First-principles data

- amorphous InGaZnO4 (cooled at 270 K/ps), O atom (bonded to 2 Ga and 1 Zn; 3.79 Å from the defect) at an O vacancy (charge 0; the missing O was bonded to 2 In and 1 Ga; nearest metals Ga at 1.1 Å, In at 2.0 Å, In at 3.0 Å, Zn at 3.2 Å and In at 3.6 Å): r2SCAN meta-GGA (remark: such values missed their lab check; a learned potential made the glass; includes a lasting rearrangement of the glass) ¹⁷O C_Q 5.06 MHz, η (EFG) 0.50